Sc3SnN (Cmmm)
functional: r²SCAN
elastic constant C44: 67.3 GPa
elastic constant C55: 80.8 GPa
elastic constant C66: 48.0 GPa

PtPS4 (P-1)
functional: r2SCAN+rVV10
elastic constant C24: 3.6 GPa
elastic constant C25: -6.3 GPa
elastic constant C26: -4.9 GPa
elastic constant C34: 3.5 GPa
elastic constant C35: -10.1 GPa
elastic constant C36: -8.8 GPa

FeOF (P42/m)
functional: r2SCAN+U
elastic constant C16: -0.6 GPa

Mn6SiB2 (Immm)
functional: r²SCAN
elastic constant C44: 160 GPa
elastic constant C55: 116 GPa
elastic constant C66: 142 GPa

Sr2InGaO5 (Cmc21)
functional: r²SCAN
elastic constant C11: 258 GPa
elastic constant C12: 79.9 GPa
elastic constant C13: 57.4 GPa
elastic constant C22: 199 GPa
elastic constant C23: 72.9 GPa
elastic constant C33: 142 GPa

LaPtGa4 (Cmcm)
functional: r²SCAN
elastic constant C44: 39.1 GPa
elastic constant C55: 62.1 GPa
elastic constant C66: 41.5 GPa

La8PtGa2 (C2/m)
functional: r²SCAN
elastic constant C11: 48.0 GPa
elastic constant C12: 33.8 GPa
elastic constant C13: 26.9 GPa
elastic constant C22: 69.2 GPa
elastic constant C23: 40.5 GPa
elastic constant C33: 58.2 GPa

Y2Zn3Si (Pmc21)
functional: r²SCAN
elastic constant C44: 71.5 GPa
elastic constant C55: 70.4 GPa
elastic constant C66: 66.4 GPa

Sm10Au3As8O10 (I4/m)
functional: r²SCAN
elastic constant C11: 191 GPa
elastic constant C12: 65.7 GPa
elastic constant C13: 42.9 GPa
elastic constant C33: 157 GPa
elastic constant C44: 17.6 GPa
elastic constant C66: 55.4 GPa

V3Sb2 (C2/m)
functional: r²SCAN
elastic constant C46: -0.2 GPa

LiSr3MoO6 (C2/c)
functional: r2SCAN+U
elastic constant C11: 172 GPa
elastic constant C12: 58.1 GPa
elastic constant C13: 72.5 GPa
elastic constant C22: 185 GPa
elastic constant C23: 78.9 GPa
elastic constant C33: 152 GPa

Fe6ZnInN2 (R-3m)
functional: r²SCAN
elastic constant C11: 277 GPa
elastic constant C12: 125 GPa
elastic constant C13: 95.4 GPa
elastic constant C33: 250 GPa
elastic constant C44: 60.0 GPa
elastic constant C14: -0.7 GPa

Ag5OF5 (C2/m)
functional: r²SCAN
elastic constant C44: 2.4 GPa
elastic constant C55: 16.6 GPa
elastic constant C66: 2.1 GPa
elastic constant C15: -10.5 GPa
elastic constant C25: 1.4 GPa
elastic constant C35: 0.8 GPa

LaCrF7 (P21/c)
functional: r2SCAN+U
elastic constant C44: 47.8 GPa
elastic constant C55: 32.7 GPa
elastic constant C66: 28.0 GPa
elastic constant C15: 16.7 GPa
elastic constant C25: -11.6 GPa
elastic constant C35: 4.5 GPa

Cs3B6H12Se4Br (P63mc)
functional: r²SCAN
elastic constant C11: 22.1 GPa
elastic constant C12: 6.2 GPa
elastic constant C13: 7.5 GPa
elastic constant C33: 26.7 GPa
elastic constant C44: 7.8 GPa

CuNi3S8 (R-3)
functional: r²SCAN
elastic constant C11: 175 GPa
elastic constant C12: 51.3 GPa
elastic constant C13: 49.5 GPa
elastic constant C33: 179 GPa
elastic constant C44: 61.8 GPa
elastic constant C14: -0.5 GPa